DFT results

| Compound | System | Functional | Remark | HOMO energy relative to the polar Pca2_1 film, anion-aligned [eV] | Conduction band edge relative to that of the polar Pca21 film, with levels aligned at the anions [eV] |
|---|---|---|---|---|---|
| orthorhombic antipolar Hf₀.₅Zr₀.₅O₂ (space group No. 61, Pbca) containing cerium on 6.25% of its cation sites | lattice-matched to the polar phase's (111) plane under +2% biaxial strain, own minimum-energy orientation, cation disorder from a single Hf₁₅Zr₁₅Ce₂O₆₄ SQS | HSE06 on r2SCAN+rVV10 geometries | not checked against measurements | -0.06 | -0.06 |
| Gd-substituted m-phase ZrO₂ (P21/c) with a Gd cation fraction of 6.25% and a compensating O-vacancy fraction of 1.56% | lattice-matched to the polar phase's (001) plane under +1% biaxial strain, own minimum-energy orientation, cation disorder from a single Zr₃₀Gd₂O₆₃ SQS | HSE06 on r2SCAN+rVV10 geometries | not checked against measurements; 4f levels left out | -0.06 | 0.16 |
| polar orthorhombic HfO₂ with Si substituting for 6.25% of the cations | lattice-matched to the polar phase's (001) plane under +1% biaxial strain, own minimum-energy orientation, cation disorder from a single Hf₃₀Si₂O₆₄ SQS | HSE06 on r2SCAN+rVV10 geometries | not checked against measurements; the polar phase is strongly distorted | -0.05 | -0.02 |
| t-phase Hf₀.₅Zr₀.₅O₂ (P42/nmc) with 3.12% Mg (cation-site basis) and 1.56% compensating O vacancies (O-site basis) | lattice-matched to the polar phase's (111) plane under +3% biaxial strain, own minimum-energy orientation, cation disorder from a single Zr₁₆Hf₁₅MgO₆₃ SQS | HSE06 on r2SCAN+rVV10 geometries | not checked against measurements; the tetragonal cell is distorted, and is tetragonal only on average | -0.07 | 0.27 |